Computed values

| Formula | Space group | Functional | Remark | Result |
|---|---|---|---|---|
| SrAg4Al6 | P-6m2 | r2SCAN meta-GGA | - | shear elastic modulus 30.8 GPa; Young's modulus (Y) 82.0 GPa; transverse contraction ratio 0.33; ρ_calc 5.48 g/cm3; inverse volume compressibility 81.8 GPa; universal anisotropy index (5G_V/G_R + K_V/K_R − 6) 0.57 |
| RbLuHgS3 | Cmcm | HSE06 hybrid DFT | - | calculated direct band gap 2.95 eV; calculated SOC-corrected band gap 2.93 eV; calculated lowest direct bandgap including spin-orbit interaction 2.93 eV |
| Ba2AuP | R-3m | r²SCAN+rVV10 | - | m* of holes parallel to the (001) plane 4.1 m_e; c-axis hole effective mass 6.8 m_e |
| IrPtTiZn | I-4m2, No. 119 | r2SCAN meta-GGA | - | shear elastic modulus 95.8 GPa; Young's modulus (Y) 252 GPa; transverse contraction ratio 0.32; ρ_calc 14.4 g/cm3; inverse volume compressibility 230 GPa; universal anisotropy index (5G_V/G_R + K_V/K_R − 6) 0.83 |
| H | P63/mmc | r²SCAN+rVV10 | - | m* of holes parallel to the (001) plane 11 m_e; c-axis hole effective mass 2.4 m_e |
| Al2OSi | I-42d, No. 122 | r2SCAN meta-GGA | - | interband absorption edge 0.82 eV; solar absorptance at zero transmittance 56 %; luminous transmittance T_lum for a 10 nm thin film 24 %; energy width ΔE of the hyperbolic window 0.00 eV; average interband ε₂ between 800 and 2500 nm 3.6 |
| HoErO2S | P3m1 | r2SCAN meta-GGA | 4f levels left out | energy above the convex hull 0.0 meV atom⁻¹; ρ_calc 8.26 g/cm3 |
| CaGa4LaNi2 | Amm2, No. 38 | r2SCAN meta-GGA | - | CIE L* 75; CIE a* 1; yellowness (b*) -1; C*_ab 2 |
| filled skutterudite Ge12NdPt4 | - | r2SCAN meta-GGA | - | main component V_zz of the EFG tensor at Nd 0.00 ×10²¹ V/m²; main component V_zz of the EFG tensor at Ge 5.25 ×10²¹ V/m²; asymmetry parameter η of the Ge EFG tensor 0.11; Ge quadrupolar coupling constant C_Q (absolute value) 24.9 MHz; highest nuclear quadrupole resonance frequency of germanium 4.14 MHz |
| C19H16N2O | P-1 | r²SCAN with spin–orbit coupling | - | spin splitting of the valence band 0.00 meV; linear spin-splitting coefficient for holes 0.00 eV Å; spin splitting Δ_CB 0.00 meV; spin-splitting coefficient α_CB 0.00 eV Å |
| CdLiO4P | Pna21, No. 33 | r²SCAN with spin–orbit coupling | - | spin splitting of the valence band 0.00 meV; spin splitting Δ_CB 0.00 meV |
| Ag2BaO3 | Pmmn, No. 59 | r2SCAN meta-GGA | - | CIE L* 71; CIE a* -3; yellowness (b*) 11; C*_ab 12 |